Computed values

According to r2SCAN+rVV10 with HSE06 band edges, a thulium-for-indium substitution (Tm_In) in CuPt-ordered InAs0.5P0.5 (3a site (0, 0, 0.5), most favorable growth conditions for the defect) has a ΔHf (EF = E_VBM + Eg/2) of 1.65 eV. At the r2SCAN level, the AgCuAl2Se4(102) surface [I-42m, no. 121] (Se termination above AgCuAl2Se2) shows a computed band gap energy at the crystal face of 1.09 eV. According to r2SCAN, the K6Ti2O7(001) surface [P2_1/c, no. 14] (O termination above K and TiO) has an energy of filled surface states above the top of the valence band of 0.63 eV, a bulk CBM minus lowest unoccupied surface-state energy of 0.22 eV and an isotropic part of the surface stress tensor (positive for tension) of 0.3 N/m. At the r2SCAN+rVV10 level, TiTeSe4 [C2/m, no. 12] shows an E_exf of 18.7 meV/Å^2, an exfoliation energy of 78 meV/atom and an exfoliation energy E_exf referenced to a more stable stacking sequence of 19.0 meV/Å^2. According to DD-RSH-CAM, hydrogen in an interstitial position (H_i) in ScWN3 [R3c, no. 161] has a (+1/0) defect level above the top of the valence band of 2.39 eV and a (+1/0) defect level below the bottom of the conduction band of 0.00 eV. At the r2SCAN+rVV10 with HSE06 band edges level, a tin-for-indium substitution (Sn_In) in HgInAsSe [R3m, no. 160] (remark: Its formation energy is below zero at every Fermi level, so either the crystal takes up this defect in bulk, or a competing phase that would limit it isn't listed) shows a (+1/0) defect level above the top of the valence band of 0.20 eV and a (+1/0) defect level below the bottom of the conduction band of 0.00 eV. According to HSE06, the Ag5BiO4(10-1) surface [P2_1/c, no. 14] (a half-occupied layer of Ag termination above O, O, Ag2Bi, Ag2O4, Ag2Bi, O, O and 4 Ag, from the bulk band edges) has an EA of 2.85 eV. At the r2SCAN level, the YPdSn(100) surface [Pnma, no. 62] (Y termination above PdSn) shows a γ_surf of 1.34 J/m². According to r2SCAN+rVV10, the SbF5(110) surface [C2/c, no. 15] (F termination above F, F, F and F) has a Δz of surface F (positive away from the slab center) of 0.03 Å. At the r2SCAN level, the ordered Ba1.5Ca0.5Sn(010) surface [Ibam, no. 72] (Ba termination above Sn) shows a Δz of surface Ba (positive away from the slab center) of -0.11 Å. At the HSE06 level, the orthorhombic CsReO4(101) surface (O termination above Cs, from the bulk band edges) shows a VBM depth below vacuum of 7.95 eV. At the DD-RSH-CAM level, the tellurium vacancy (V_Te) in Rb5LiO2Te [P4/mmm, no. 123] (remark: further charges may be stable) shows a (+2/+1) defect level above the top of the valence band of 1.92 eV, a (+2/+1) defect level below the bottom of the conduction band of 1.68 eV, a (+1/0) defect level above the top of the valence band of 2.82 eV and a (+1/0) defect level below the bottom of the conduction band of 0.79 eV.